When BiIn2 (P6_3/mmc) is calculated with r2SCAN+rVV10, from the optical spectrum, the conduction-electron plasma energy is 6.42 eV.